DFT results

Q: What does DFT (PBEsol) give for w-AlN:B with B at 8.33% of cation sites ((0001) film, -2% biaxial strain, one Al₄₄B₄N₄₈ SQS, single-domain) (remark: not checked against measurements)?
A: The piezoelectric modulus e33 is 1.08 C/m², the piezoelectric modulus e31 is -0.72 C/m², the piezoelectric modulus e15 is -0.45 C/m² and the effective piezoelectric stress coefficient e31,f of a clamped film is -1.01 C/m².

Task: estimate the r2SCAN + Boltzmann transport with a constant mean free path result for LiCo₆Ge₆ (P6/mmm) (r2SCAN-relaxed structure) (remark: this method missed its lab check; the mean Hall coefficient's sign depends on the scattering that is assumed; the bands' parts of the mean Hall coefficient nearly cancel, so unequal scattering could change even its sign; so anisotropic that a polycrystal's value can lie far from the mean).
Answer: ordinary low-field Hall coefficient R_H for B ∥ a at 295 K (negative for electrons) 0.522 ×10⁻¹⁰ m³/C, ordinary Hall resistivity per unit field ρ_H/B at 295 K for weak B along c (negative for electron-like conduction) 3.19 ×10⁻¹⁰ m³/C and ordinary Hall effect (OHE) coefficient averaged over orientations at 295 K (weak field, negative for electrons) 1.41 ×10⁻¹⁰ m³/C

Q: What does r2SCAN meta-GGA give for S bound to a monovacancy in molybdenum (Im3̄m) (remark: not checked against measurements)?
A: The log10 of the vacancy concentration per host atom required to trap 50% of the S at 100 °C is -78.0, the log10 of the vacancy concentration per host atom required to trap 50% of the S at 400 °C is -44.0 and the log10 of the vacancy concentration per host atom required to trap 50% of the S at 800 °C is -28.2.

Q: What does rev-vdW-DF2 give for the band of the antisymmetric deformation of CH3 bonded to Si (4 modes per cell) at the reacting site after the step N-H* + SiMe3Cl → N-SiMe2Cl* + CH4 on β-Si3N4(0001) with 6.0 NH2 and 6.0 NH per nm² (1.5 nm² cell) (remark: such values missed their lab check in r2SCAN+rVV10; the product may have lower forms)?
A: The intensity-weighted ⟨ν̃_harm⟩ is 1405 cm⁻¹.

Q: What does r2SCAN meta-GGA give for an O atom (bonded to 2 Ga and 2 Zn; 3.72 Å from the defect) at an O vacancy (charge +2; the missing O was bonded to 1 In, 1 Ga and 1 Zn; nearest metals Ga at 2.3 Å, In at 2.5 Å, Zn at 2.7 Å, Ga at 2.7 Å and Ga at 3.2 Å) in amorphous InGaZnO4 (remark: such values missed their lab check; a learned potential made the glass; the sign means little, as η is near 1)?
A: The oxygen-17 quadrupolar coupling C_Q is -3.31 MHz and the η (EFG) is 0.94.

Q: What does RPBE//rev-vdW-DF2 give for SiCl₃OH(ads) → SiCl₂OH(ads) + Cl(ads) on Si-terminated tetragonal MoSi₂(112) (remark: the reactant is unbound in this method, so this means little)?
A: The activation barrier relative to the adsorbed reactant is 1.00 eV.

Q: What does rev-vdW-DF2 give for the reaction Ta((CH3)3CNH)(NH3)* → Ta((CH3)3CN)(NH3)* + H* on N-terminated ε-TaN(10-11) (remark: the barrier may be too low, as DFT didn't follow the whole path)?
A: The d_TS(N-H), breaking bond is 1.35 Å, the imaginary frequency of the transition state (magnitude, rigid slab) is 1109 cm⁻¹, the net charge on the adsorbate at the saddle point (Bader partitioning) is 0.85 e and the ΔE_ZPE‡ for the forward reaction is -0.12 eV.

Task: estimate the HSE06+rVV10 on r2SCAN+rVV10 geometries result for single Na atom on freestanding 1H-WSe₂ monolayer with an Se divacancy formed by removing the top and bottom Se atoms of one column (adsorption site, 79-atom periodic sheet).
Answer: highest occupied level relative to vacuum on the atom side -4.47 eV and energy of the lowest unoccupied state referenced to the atom-side vacuum level -3.60 eV

Q: What does RPBE-D3//r2SCAN+rVV10 give for Ta(NtBu)(NEt2)3 adsorbed on hydroxylated monoclinic ZrO2(-111), with 4.5 bridging OH per nm² (coverage 0.56 per nm², intact) (remark: not checked against measurements)?
A: The adsorption energy (negative if bound) is -1.53 eV.

Task: estimate the ωB97X-D3(BJ) result for gaseous Zr(OiPr)4 (name: tetraisopropoxozirconium).
Answer: ZPE 10.709 eV

Task: estimate the r2SCAN meta-GGA result for monoclinic (P21/c) Hf0.5Zr0.5O2 with uncompensated vacancies on 1.56% of the O sites (clamped to the polar phase's (001) plane at -2% biaxial strain, in its own lowest orientation, one quasi-random Hf16Zr16O63 cell) (remark: not checked against measurements).
Answer: total energy relative to the ferroelectric orthorhombic (Pca2_1) film -40.4 meV per formula unit

Q: What does r2SCAN-D4/SMD//B3LYP-D4 give for the reaction SiH₂F-SiH₃ + OH⁻ (Si-Si cleavage, aqueous, Si cluster model) (3 additional explicit water molecules, 1 M etchant, associative mechanism) (remark: this method missed its lab check; in ωB97M-V/SMD it lies below a neighboring minimum, so is no barrier from that side)?
A: The TS3 free energy referenced to the free reactants (H transfer, 25 °C) is -15.4 kJ/mol.

Task: estimate the r2SCAN meta-GGA result for B substituting for Si at the (211) twin boundary in C11b WSi₂ (substituted for the most compressed Si atom, one solute atom per 0.85 nm² of grain boundary) (remark: not checked against measurements).
Answer: ΔE_seg from a substitutional site in bulk WSi₂ (negative = attractive) -1.15 eV

Q: What does HSE06 hybrid DFT give for Mo-substitutional Os in freestanding ML 2H-MoSe₂ (remark: a charge is only barely stable)?
A: The favoured charge state q for E_F in the middle of the gap is 0.00 e, the most positive thermodynamically stable charge is 2 e and the minimum stable charge state is -1 e.

Task: estimate the optB88-vdW on rev-vdW-DF2 geometries result for an ordered monolayer of the phosphonic acid C11H25O3P (R-PO(OH)2 → RPO3H* + H*, R = undecyl, H* on a surface anion) on adsorbate-free α-Al₂O₃(0001) (coverage 3.41 molecules nm⁻², 2 per surface cell) (remark: not checked against measurements; protons moved, so the layer isn't quite the equation's product; includes a rearrangement of the surface).
Answer: reaction energy per molecule relative to the uncoated surface and gas-phase molecules (negative = favorable) -4.87 eV

Task: estimate the r2SCAN + Landauer transport result for silicon at a coherent Σ3 (111)[11̄0] twin boundary in face-centered cubic rhodium (Rh-site substitution, solute areal density 1.33 nm⁻²) (remark: this method missed its lab check on pure metals' clean boundaries; may not be converged).
Answer: excess specific resistance relative to the clean boundary 0.0872 fΩ m², specific resistance 0.161 fΩ m², 1 − T̄ (T̄ = mean electron transmission probability) 26.3 % and Landauer G/A 1.632 ×10¹⁵ S/m²

Q: What does r2SCAN meta-GGA give for a Ga atom (neighbours O at 1.87, 1.88, 1.88 and 1.88 Å; H at 1.92 Å; nearest metal Zn at 3.02 Å; 1.92 Å from the defect) at interstitial H (charge 0; as H on metal; nearest metals Zn at 1.7 Å, Ga at 1.9 Å, In at 2.9 Å, Ga at 3.1 Å and In at 3.1 Å) in In-Ga-Zn oxide (amorphous, 2:2:1 metal atomic ratio) (remark: a learned potential made the glass; the structure isn't a minimum in HSE06; this method's Ga and In couplings were 30 to 70% too small in two measured radicals; the isotropic part lacks core polarization; this form is never the stable one in HSE06)?
A: The isotropic average Tr(A)/3 of the ⁶⁹Ga hyperfine tensor is -90.0 MHz, the gallium-69 principal hyperfine value of least magnitude is -78.0 MHz, the ⁶⁹Ga hyperfine coupling A_yy (intermediate-magnitude principal value) is -95.0 MHz and the principal ⁶⁹Ga HFCC (largest in magnitude) is -98.0 MHz.

Q: What does DFT (PBEsol) give for Ga-doped rutile TiO₂ with 2 Ga replacing Ti and 1 O vacancy per 8 formula units (lowest-energy configuration found, (101) film epitaxially strained to SnO₂, space group P1, ideal rutile axes, single domain at 0 K and constant strain) (remark: the same calculation in r2SCAN+rVV10 missed its lab check; for one orientation of the dopants; the cell is polar, so this may be a frozen ferroelectric's response; undoped rutile TiO2 comes out much too soft)?
A: The large-signal out-of-plane permittivity over ±1 MV/cm is 54.9, the out-of-plane polarization change ΔP_⊥ under a field of 1 MV/cm applied in the stiffer sense is 4.47 μC/cm² and the energy density ∫E dP on charging to 1 MV/cm in the stiffer of the two out-of-plane directions is 2.19 J/cm³.

Q: What does scalar-relativistic PBE0 give for an isolated neutral Ca–V atom pair (vs. E_cm, classical scattering on the repulsive part of V(r), lowest state found) (remark: not checked against measurements)?
A: The elastic momentum-transfer cross section Q_m at 100 eV is 3.24 Å², the elastic momentum-transfer cross section Q_m at 300 eV is 1.88 Å², the elastic momentum-transfer cross section Q_m at 1000 eV is 0.965 Å² and the elastic momentum-transfer cross section Q_m at 3000 eV is 0.450 Å².

Q: What does B3LYP-D4/C-PCM give for transition state 1 of the Si(OH)₃-N(SiH₃)₂ + H₂PO₄⁻ reaction in water (Si-N cleavage, silicon nitride cluster model) (3 further explicit waters, etchant at 1 mol/L, associative path; at this point: Si-O forms)?
A: The distance between the central Si and the leaving N is 1.739 Å, the unsigned wavenumber of the imaginary mode is 78 cm⁻¹, the length of the forming Si–O bond is 2.209 Å and the angle of the bond being formed to the leaving-group bond is 82 degrees.

Task: estimate the PBE0-D3(BJ)//ωB97X-D3(BJ) result for the gas-phase dissociative electron attachment e⁻ + InH2(NHMe) → InH(NHMe)⁻ + H (remark: not checked against measurements).
Answer: thermodynamic threshold (T = 0 K) 1.43 eV

Task: estimate the CCSD(T)//PBE0-D3(BJ) result for the gas-phase reaction Pt(MeCp)Me3 + HF → PtMe3F + MeCpH (remark: not checked against measurements).
Answer: ΔH_298K for the reaction 141.5 kJ/mol

Task: estimate the HSE06 hybrid DFT result for the hydrogen interstitial (Hᵢ) in ZB gallium monoarsenide (charge 0, spin 1/2, about C3v symmetry, nucleus: As with 4 Ga at 2.44 to 2.45 Å, 8.54 Å from the atom with the most spin, mean of 3 alike) (remark: this charge is never the stable one).
Answer: quadrupole coupling constant e²qQ/h of ⁷⁵As -7.71 MHz, quadrupole asymmetry parameter 0.27, ∫(ρ↑ − ρ↓) dV over the atom's Voronoi cell 0.010 electrons, atomic s spin population ρ_s (PAW sphere) 0.002 electrons and integrated p spin density inside the atomic PAW sphere 0.004 electrons

Q: What does harmonic transition-state theory on r2SCAN+rVV10//rev-vdW-DF2 give for the surface reaction Pt(CH₂)(CH₃)(CO)₂(a) → Pt(CH₃)(CO)₂(a) + CH₂(a) over Si-terminated PtSi(011) (axes b < a < c) (remark: the same calculation in rev-vdW-DF2 missed its lab check on barriers)?
A: The base-10 logarithm of the forward reaction rate constant in s⁻¹ at 200 °C is 6.2, the base-10 logarithm of the forward reaction rate constant in s⁻¹ at 300 °C is 7.5, the base-10 logarithm of the forward reaction rate constant in s⁻¹ at 400 °C is 8.4 and the log10 of the reverse reaction rate per site in s⁻¹ at unit coverages and 300 °C is 10.0.

Task: estimate the PBEsol (partly with r2SCAN force constants) + T-matrix and Boltzmann transport result for a beryllium-on-boron substitution (Be_B) in cubic boron monoarsenide ([defect] = 1×10²⁰ cm⁻³, q = -1, ignoring scattering from mobile carriers) (remark: the same calculation in r2SCAN missed its lab check on dopants that give free carriers).
Answer: lattice thermal conductivity κ_L at 300 K for a boundary mean free path of 20 nm 21.2 W m-1 K-1, lattice thermal conductivity κ_L at 300 K for a boundary mean free path of 100 nm 69.8 W m-1 K-1 and lattice thermal conductivity κ_L at 300 K for a boundary mean free path of 1000 nm 178 W m-1 K-1

Task: estimate the transition-state theory on r2SCAN+rVV10 result for the reaction Ru(tmm)(CO)3 → Ru(tmm)(CO)2* + CO* (Ru(tmm)(CO)3 = tricarbonyl(trimethylenemethane)ruthenium) at a full inhibitor layer of thiophene (bound by thiophene → C4H4S*; 2.5 per nm²) on clean Ru(0001) (supercell area 1.57 nm², p_gas = 10 Pa) (remark: not checked against measurements; an unconfirmed saddle; with estimated vibrations).
Answer: Arrhenius activation energy of the surface reaction starting from the adsorbed state at 250 °C 0.50 eV, log10 of the prefactor of the reaction from the adsorbed state in s⁻¹ at 250 °C 12.5, log10 of the forward rate constant from the adsorbed state (s⁻¹) at 250 °C 7.7, lg(k_rev/s⁻¹), T = 250 °C -0.5 and log10 of the gross forward rate per site in s⁻¹ at 250 °C, not corrected for the reverse reaction 1.5

Task: estimate the r2SCAN meta-GGA result for nitrogen substituting for oxygen in amorphous indium gallium oxide with In:Ga = 1:2 (O site originally coordinated by two Ga at 1.84 and 1.88 Å and one In at 2.17 Å) (remark: a learned potential made the glass; not checked against measurements, and a related check on crystals missed; one site in one model; includes a lasting rearrangement of the glass).
Answer: transition level (+/−) above E_v 0.97 eV

Task: estimate the r2SCAN + T-matrix and Boltzmann transport result for a tin-on-gallium substitution (Sn_Ga) in beta-gallia (octahedrally coordinated Ga site, q = +1, defect density 1e20 cm⁻³, without phonon-carrier scattering, orientation-averaged) (remark: this method missed its lab check on dopants that give free carriers; the defect's scattering is probably a little low).
Answer: lattice contribution to the thermal conductivity at 200 K 28.7 W m-1 K-1, lattice contribution to the thermal conductivity at 400 K 12.8 W m-1 K-1 and lattice contribution to the thermal conductivity at 600 K 8.34 W m-1 K-1

Q: What does PBEsol ΔSCF on r2SCAN+rVV10 geometries give for a Ta atom (bonded to 5 Cl, and to Ni of the surface) of intact adsorbed TaCl5 on clean (110)-oriented NiAl surface (adsorbed at a surface density of 1.08 × 10¹⁴ per cm²) (remark: its lab check passed, but had no case like this; its calibration, in a metal, may not carry over; less sure for a transition metal in a compound)?
A: The Ta 4f7/2 XPS peak position on a Fermi-referenced binding-energy scale calibrated with one measured line is 24.28 eV.

Q: What does r2SCAN meta-GGA give for O-deficient, Pr-doped monoclinic ZrO₂ (P21/c), 6.25% of cation sites holding Pr and 1.56% of O sites empty for charge neutrality (fully relaxed Zr₃₀Pr₂O₆₃ supercell, one special quasi-random structure) (remark: not checked against measurements)?
A: The shortest cell edge in the pseudocubic setting is 5.177 Å, the intermediate pseudocubic lattice parameter is 5.262 Å and the pseudocubic long-axis length is 5.345 Å.

Q: What does ωB97M-V//ωB97X-D3(BJ) give for the gas-phase dissociative electron attachment e⁻ + TaCl3(OiPr) → TaCl3 + OiPr⁻ (remark: not checked against measurements; a ground state's spin is unsure; spin-contaminated)?
A: The thermodynamic threshold (T = 0 K) is 2.82 eV.

Task: estimate the PBEsol on rescaled r2SCAN geometries result for a freestanding (100) thin film (t = 1.04 nm) of ruthenium monoaluminide (Pm3̄m) (7 atomic layers, symmetric Al termination) (remark: not checked against measurements).
Answer: per-atom excess energy E_exc vs. bulk (0 K, extra atoms vs. Al metal) 0.133 eV atom⁻¹ and excess energy per unit nominal surface area at 0 K with metallic aluminum as the reference for surplus atoms 0.84 J/m^2